ordered Zn$_{0.5}$Hg$_{0.5}$Te$_{0.125}$S$_{0.125}$Se$_{0.75}$ (Pm)
functional: TM
remark: doubtful: it includes the strain energy of another functional's geometry
energy of mixing from Zn2Hg2SSe3 and Zn2Hg2TeSe3 in the R3m structure: 0.106 meV/atom